DFT results

Within r2SCAN+rVV10, perovskite-phase SrHfO₃ with 1 bismuth and 1 lithium co-substituted for strontium in every 8 formula units (most stable configuration found, stress-free, Pm symmetry) (remark: not checked against measurements) is found to have an effective co-ordination number of bismuth of 5.3, a maximum deviation of bismuth from its ideal crystallographic position of 0.43 Å, a ⟨Li–X⟩ bond length of 2.016 Å, a shortest Li–ligand distance of 1.977 Å, an effective co-ordination number of lithium of 2.8 and a maximum deviation of lithium from its ideal crystallographic position of 0.89 Å.